DFT results

compound & symmetry & system & method & result \\
\hline
In2Ga2SSe3 & Pm, #6 & biaxial ε∥ = -1.2%, (001) plane & N12-SX & theoretical band-gap energy 1.93 eV \\
C4H6N6S3 & C2/c, #15 & - & r2SCAN+rVV10 & cell volume per atom 11.6 A^3/atom \\
V2WSi6 & C222, #21 & under uniaxial strain of +1% in the [001] direction & HSE06 & cell volume per atom 12.8 A^3/atom \\
ZrMnNi6 & P4/mmm, #123 & - & r2SCAN & D(E) averaged from about 0.2 eV below to about 0.2 eV above EF 0.691 states/eV per atom; spin polarization near EF -48.08 %; shear modulus (VRH average) 87.93 GPa; E_Hill 226.9 GPa; C11 311.6 GPa; C12 89.28 GPa \\